| formula | symmetry | method | result |
|---|---|---|---|
| SnGa3Mn5Ti | R3m, No. 160 | r²SCAN+rVV10 | heat of formation -0.20 eV per atom |
| ZnCuBS3 | Cc, No. 9 | r2SCAN | magnetization M 0.00 μ_B/atom |
| La3SrRb3Se7 | R3m, No. 160 | r²SCAN+rVV10 | magnetization M 0.00 μ_B/atom |
| ThNH | P63/mmc, No. 194 | HSEsol | calculated Eg (direct) 2.75 eV; density ρ 11.30 g/cm3; energy above the convex hull of competing phases 156 meV per atom |